compound & symmetry & functional & density of states at the Fermi energy including spin-orbit interaction [per eV per atom] \\
\hline
SrYAuSi3 & Fmmm & DFT (r2SCAN) & 0.37 \\